With r2SCAN+rVV10, we obtain for the etch step (*Si)2(*SiH)Si(NH2) + HCl(g) → (*Si)(*SiH)SiCl(NH2) + *SiH (HCl breaking the Si-Si back bond) on Si(100)-2×1 with each dimer capped by one NH<sub>2</sub> and one H and all NH<sub>2</sub> aligned along one side of the row (periodic slab with a lateral area of 1.18 nm²) a change in the cell's outward dipole (after the step, with any gaseous product gone, from the surface before the step) of -0.05 e Å.